First-principles data

When the dissociation of SiH2I2* into SiHI2* and H* on the Si-terminated NbSi2(10-12) surface precovered with 13.7 Si atoms/nm² (1.53 nm² cell) is calculated with rev-vdW-DF2 (remark: not checked against measurements; the layer has a lower arrangement that the search missed), the reaction energy at infinite separation of the adsorbed species is -0.94 eV.